{"formula": "FeCoPdPt", "sg": "I-4m2, #119", "xc": "DFT (r2SCAN)", "elastic tensor component C11 [GPa]": 244, "elastic tensor component C12 [GPa]": 191, "elastic tensor component C13 [GPa]": 158, "elastic tensor component C33 [GPa]": 303, "elastic tensor component C44 [GPa]": 108, "elastic tensor component C66 [GPa]": 155}
{"formula": "CaLa3Zn4", "sg": "P4/mmm, #123", "xc": "DFT (r2SCAN)", "reflection dip wavelength λ_dip [nm]": 700, "reflectivity at the dip wavelength [%]": 59}
{"formula": "wallisite TlPbCuAs2S5", "xc": "DFT (r2SCAN)", "heat of formation [eV/atom]": -0.36}
{"formula": "CaCuZnAl", "sg": "R3m, #160", "xc": "DFT (r2SCAN)", "minimum Cu–Al interatomic distance [Å]": 2.46, "minimum Zn–Al interatomic distance [Å]": 2.56, "minimum Ca–Cu interatomic distance [Å]": 2.92}